First-principles data

We ran optB86b-vdW on Al3As2N (Cmc21) (remark: doubtful: it includes the strain energy of another functional's geometry) and found that its energy of mixing ΔE_mix (reference states: AlN and AlAs, both in space group P63mc) is 130.1 meV/atom.